First-principles data

formula  space group  case  functional  remark  surface energy [J/m2]
scheelite-type NaSmW₂O₈  I-4  (100)-oriented surface  r2SCAN+rVV10  -  1.20
Sc₃Rh₄In  Im-3m  (211)-oriented surface  r2SCAN  -  1.94
KNaPbCd₃O₆  P3₁12  (11-23)-oriented surface  r2SCAN  -  0.68
monoclinic NiP₂  -  (100)-oriented surface, spin polarization neglected  r2SCAN  -  0.94
ordered Mg₀.₇₅Zn₀.₂₅O₂  R-3  (21-31)-oriented surface  r2SCAN  -  1.43
CaSn₂S₄  Cmmm  (221)-oriented surface  r2SCAN+rVV10  perhaps lowered by a distortion  0.26
Dy₉H₁₁S₈  R-3m  (0001)-oriented surface  r2SCAN+rVV10  -  1.38
TlGeTe₂  P2₁/c  (010)-oriented surface  r2SCAN+rVV10  -  0.25
Rb₂Zn₂As₂Br  I4/mmm  (105)-oriented surface  r2SCAN  -  0.33
cinnabar-type HgTe  -  (10-12)-oriented surface  r2SCAN+rVV10  -  0.32
Ca2MoO5  C2  (110) surface  r2SCAN  may be polar  0.62
Sr₆Mg₂₃In  Fm-3m  (111)-oriented surface  r2SCAN  -  0.67
Mg8CuAg7Sb8  C2  (021) surface  r2SCAN+rVV10  may be polar  0.79
TlCuO  I-4m2  (101) surface  r2SCAN+U  -  0.30
CaAs₂O₆  C2/c  (11-1)-oriented surface  r2SCAN  -  0.62
Zn₃V₂O₈  R-3m  (12-32)-oriented surface  r2SCAN  perhaps lowered by a distortion  0.83
Sr2HfO4  P42/ncm  (001) surface  r2SCAN  -  0.87
Ba3HfTa2Se9  P63/mmc  (10-11) surface  r2SCAN+U  -  0.46
Sc2Zr  Cmcm  (110) surface  r2SCAN  -  1.41
Os₈Al₄Ge₃Si₆  C2/c  (001)-oriented surface  r2SCAN  may be polar  1.90
HfTiNb₄O₈N₄  C2/m  (110)-oriented surface  r2SCAN  -  0.92
YHfZr₄GeNbO₁₆  P-42m  (110)-oriented surface  r2SCAN  -  1.98
MgAu₂O₄  C2/c  (010)-oriented surface  r2SCAN  may be polar  2.18
Cs₅KTi₂O₇  P-1  (10-1)-oriented surface  r2SCAN  -  0.34